Relaxed structures from a DFT study of the gas-phase addition MoO2Cl2 + GeH4 → Mo(GeH3O)(OH)Cl2

They can include metastable forms and fragments. Learned potentials proposed many of the starting structures.

A free molecule (2 Cl, 1 Ge, 4 H, 1 Mo and 2 O atoms, triplet), relaxed in ωB97X-D3(BJ):
10
pbc="F F F"
Mo -0.618 0.054 1.232
Cl 0.196 2.057 0.513
Cl 0.314 -0.165 3.284
O -2.431 0.482 1.109
H -2.684 1.364 0.799
O -0.004 -1.071 -0.077
Ge 1.11 -0.727 -1.464
H 0.387 0.251 -2.394
H 1.327 -2.096 -2.118
H 2.403 -0.15 -0.884

A free molecule (2 Cl, 1 Ge, 4 H, 1 Mo and 2 O atoms, singlet), relaxed in ωB97X-D3(BJ):
10
pbc="F F F"
Mo -0.941 -0.487 0.869
Cl -0.765 1.783 0.846
Cl -0.804 -1.012 3.066
O -2.641 -0.577 0.102
H -3.103 0.252 -0.092
O 0.445 -0.949 -0.226
Ge 1.722 0.079 -0.999
H 2.435 0.838 0.121
H 1.012 1.004 -1.99
H 2.64 -0.93 -1.697
